First-principles data

Calculations on an atomically thin sheet of As4P3Br3 (Cm) (1 layer) with HSE06@PBE yield a calculated direct band gap of 1.529 eV.
Calculations on the (101) surface plane of ThCr2Si2-type BaZn2P2 (3.8 Å film) with optB88-vdW yield a calculated direct band gap of 0.497 eV.
Calculations on the (001) surface of rock-salt MgS (Fm-3m) (10.4 Å film) with AM05 yield a calculated direct band gap of 3.205 eV.
Calculations on an atomically thin sheet of SnAsSe3 (R-3) (2 layers) with HSE06@PBE yield a calculated direct band gap of 1.053 eV.
Calculations on a (110) surface slab of AlSb (aluminium antimonide) (about 9 Å thick, with As for the outermost Sb) with HSE06@PBE yield a calculated direct band gap of 1.571 eV.
With PBE0, we obtain for the (100) surface plane of ordered YSc0.5In0.5N2 (I4/mmm) (9.5 Å film) a calculated direct band gap of 1.979 eV.
Calculations on a (0001) surface slab of MgTiO3 (magnesium titanium trioxide) (about 9 Å thick, with Ge for the outermost Mg) with HSE03 yield a calculated direct band gap of 3.544 eV.
Calculations on the (11-20) surface plane of Al3As2Sb (P3m1) (6.2 Å film) with r2SCAN+rVV10 yield a calculated direct band gap of 0.446 eV.
With HSE06@PBE, we obtain for the (100) surface plane of CaPbB4C4 (I422) (5.4 Å film) a calculated direct band gap of 1.231 eV.
Calculations on a sheet of rhombohedral Bi2Te3 (R-3m) (2 layers) with HSE06@PBE yield a calculated direct band gap of 0.986 eV. When bulk Bi2Te3 (R-3m) is measured, the smallest direct gap is 0.18 eV.
With PBE+D3(BJ), we obtain for SnMgO2 (P2_1/m) a calculated direct band gap of 2.337 eV.
Calculations on the (110) surface of ZnO (F-43m) (8.2 Å film) with PBE0@PBE yield a calculated direct band gap of 3.558 eV. When bulk ZnO (zinc blende, F-43m) is measured, the band gap is 3.27 eV.